{"formula": "Al3YN4", "sg": "Cm", "case": "vanadium incorporated on the yttrium sublattice, ordered alloy", "xc": "HSE06", "remark": "less sure for a partly filled d or f shell; the host's gap may be too narrow; this method missed its lab check", "(+/2+) defect level above the top of the valence band [eV]": 1.32, "(+/2+) defect level below the bottom of the conduction band [eV]": 2.41, "(0/+) defect level above the top of the valence band [eV]": 2.42, "(0/+) defect level below the bottom of the conduction band [eV]": 1.31}
{"formula": "ordered Ga0.75Al0.25P", "sg": "P-43m", "case": "F_i, ordered alloy", "xc": "DD-RSH-CAM", "remark": "a lower state may be missing; this method missed its lab check", "(-/+) defect level above the top of the valence band [eV]": 0.56, "(-/+) defect level below the bottom of the conduction band [eV]": 1.81}
{"formula": "tetragonal strontium titanate", "sg": "I4/mcm", "case": "Co_Ti, total spin moment of 2 μB in the +1 charge state and 1 μB in the 0 charge state", "xc": "r²SCAN", "remark": "the same atoms are lower as another defect; the spin is unsure; depends on the cell's size; the host itself traps this carrier about as well; may include a distortion of the host itself; this method missed its lab check", "(0/+) defect level above the top of the valence band [eV]": 0.25, "(0/+) defect level below the bottom of the conduction band [eV]": 2.06}
{"formula": "alpha-germanium selenide", "case": "Sb_Se", "xc": "DD-RSH-CAM", "remark": "may be too deep; a charge may not be stable; a less sure level; this method missed its lab check", "(0/+) defect level above the top of the valence band [eV]": 0.03, "(0/+) defect level below the bottom of the conduction band [eV]": 1.28}